crystal, symmetry, system, measured, method, remark, result
L10 AgPd, "P4/mmm, #123", 1/1 SL, -, r²SCAN, -, N(E) within ~0.4 eV of E_F 0.465 states/eV per atom; polarization-averaged intraband plasma energy 6.741 eV; ab-plane unscreened plasma frequency 6.962 eV; Drude plasma energy ħω_p along the c axis 6.276 eV; mean ρ_0 × λ over crystal directions 9.904 10⁻¹⁶ Ω m²; basal-plane ρλ 8.859 10⁻¹⁶ Ω m²
indium sulfide InS, -, "freestanding sheet, bilayer, 180° twist, S above a hollow site", -, HSE, -, CBM depth below vacuum 4.36 eV
In3NAs2, "Imm2, #44", -, -, LDA, -, volume 22.4 Å3/atom
Nb2CN, "P-6m2, #187", 1/1 SL, -, MACE-MPA-0 (machine-learned potential), -, volume 11.3 Å3/atom
titanium tungsten vanadium oxide TiWV2O8, "P2, #3", 1/1 SL, -, WC, -, magnetization M 0.33 Bohr magnetons per atom
WSSe, -, "freestanding sheet, bilayer, 180° twist, S above a hollow site", -, PBE+D3(BJ), doubtful, E_vac − E_VBM 4.33 eV
SnGeTeSe, "Pm, #6", -, -, LDA, doubtful: the gap is so narrow that the bands may be inverted, CBM effective mass 0.18 m_0
molybdenum selenide MoSe2, -, "freestanding sheet, bilayer, parallel stacking, Se over Se", -, HSE06@PBE, -, calculated energy band gap 1.88 eV
intermetallic Co2PdPtNi4, "P2/m, #10", 1/1 SL, -, PET-OMat-S (machine-learned potential), -, compression modulus 178 GPa
C15 YIr2, Fd-3m, -, "band gap = 0 eV (a metal, no gap)", revPBE, -, calculated energy band gap 0.00 eV
ordered PtGe0.5Si0.5, "Pmn21, #31", -, -, WC, doubtful: it includes the strain energy of another functional's geometry, ΔE_f -0.57 eV/atom
Pb2Sn2SeSTe2, "Pm, #6", 2/2 SL, -, GGA-PBE, -, ΔE_f -0.40 eV/atom